DFT results

harmonic transition-state theory on RPBE//rev-vdW-DF2 predicts that the reaction CH2OH* → HCHO* + H* on Ir(100) has a log10 of the forward rate constant in s⁻¹ (200 °C) of 8.1, a log10 of the forward rate constant in s⁻¹ (300 °C) of 8.9, a log10 of the forward rate constant in s⁻¹ (400 °C) of 9.5 and a log10 of the backward rate constant in s⁻¹ (300 °C, per site at unit coverages) of 6.3.
harmonic transition-state theory on RPBE//rev-vdW-DF2 gives the surface reaction HCOOH_ads → COOH_ads + H_ads on Ru(10-15) with 8.9 × 10¹⁴ cm⁻² of preadsorbed O (1.35 nm² of surface per periodic cell) (remark: the layer rearranges into a higher form than its reference, and a lower one may exist; the search may have missed a lower arrangement of the layer) a log10 of the forward rate constant in s⁻¹ (200 °C) of 2.4, a log10 of the forward rate constant in s⁻¹ (300 °C) of 4.1, a log10 of the forward rate constant in s⁻¹ (400 °C) of 5.4 and a log10 of the backward rate constant in s⁻¹ (300 °C, per site at unit coverages) of 9.2.